Simulation summary

We ran r2SCAN+rVV10 on the monoclinic Rb2NaCa4CuI12(001) surface [C2/m] and found that its surface energy σ is 0.1 J/m^2.
When the tetragonal Cu2Ge2WSe4S4(102) surface [P-42m] is calculated with r2SCAN (remark: may be polar), the surface energy σ is 0.4 J/m^2.
We ran r2SCAN+U+rVV10 on the rhombohedral copper(I) nitrate(10-17) surface [R-3c] and found that its surface energy σ is 0.4 J/m^2.
We ran r2SCAN on the tetragonal ScPd7(114) surface [I4/mmm] and found that its surface energy σ is 1.6 J/m^2.
When the (100) surface of MnSiN2 [Pna21] is calculated with r2SCAN, the surface energy σ is 1.9 J/m^2.
We ran r2SCAN+rVV10 on the monoclinic tantalum oxytriiodide(10-2) surface [P2_1/m] and found that its surface energy σ is 0.1 J/m^2.
When the orthorhombic magnesium tantalate(100) surface [Pbcn] is calculated with r2SCAN, the surface energy σ is 1.0 J/m^2.
When the orthorhombic Nb3WB4(113) surface [Amm2] is calculated with r2SCAN, the surface energy σ is 3.3 J/m^2.
We ran r2SCAN+U on the (10-12) surface of Mg2Ni2Ta2O9 [P-3c1] and found that its surface energy σ is 1.2 J/m^2.
When the (011) surface of ZnIn10Al8SiP20 [P1] is calculated with r2SCAN+rVV10 (remark: may be polar), the surface energy σ is 1.2 J/m^2.
We ran r2SCAN on the monoclinic Rb3GdSc2O6(10-1) surface [C2/m] and found that its surface energy σ is 0.5 J/m^2.
When the hexagonal Zr2Be2I(0001) surface [P6_3/mmc] is calculated with r2SCAN, the surface energy σ is 0.5 J/m^2.
We ran r2SCAN+rVV10 on the orthorhombic ordered La2Te1.5S1.5(130) surface [Pmc2_1] and found that its surface energy σ is 0.7 J/m^2.
When the rhombohedral BiIn(BO3)2(10-17) surface [R-3] is calculated with r2SCAN, the surface energy σ is 0.7 J/m^2.
When the rhombohedral Ca4MgTe5(0001) surface [R-3m] is calculated with r2SCAN+rVV10, the surface energy σ is 0.6 J/m^2.
We ran r2SCAN on the orthorhombic TiFeCo(110) surface [Imma] and found that its surface energy σ is 2.6 J/m^2.
We ran r2SCAN+rVV10 on the monoclinic Zn7GeF16(101) surface [Pm] and found that its surface energy σ is 0.6 J/m^2.
When the tetragonal Ni2IrPt(102) surface [P4/mmm] is calculated with r2SCAN, the surface energy σ is 2.1 J/m^2.
We ran r2SCAN+rVV10 on the (11-23) surface of (SF6)(F2) [R-3] (remark: perhaps lowered by a distortion) and found that its surface energy σ is 0.1 J/m^2.
We ran r2SCAN on the (210) surface of LaIrO3 [Pnma] and found that its surface energy σ is 1.4 J/m^2.
When the (0001) surface of Pt3Sn [P-6m2] is calculated with r2SCAN, the surface energy σ is 1.1 J/m^2.
We ran r2SCAN on the (110) surface of Ru2AlSi [Fm-3m] and found that its surface energy σ is 2.3 J/m^2.
We ran r2SCAN on the orthorhombic KGa3O5(211) surface [P2_12_12_1] (remark: may be polar) and found that its surface energy σ is 0.9 J/m^2.
When the orthorhombic HfGa(111) surface [Cmcm] is calculated with PBEsol, the surface energy σ is 1.8 J/m^2.